First-principles data

| Crystal | Symmetry | Method | Average of the 6 shortest interatomic distances from the Cr site [Å] |
|---|---|---|---|
| HfZr2CrN4 | C2/m, no. 12 | r2SCAN | 2.160 |
| Co2WCrO8 | P2, no. 3 | PBE | 1.938 |
| Nb3CrC2N2 | Cm, no. 8 | PBEsol | 2.131 |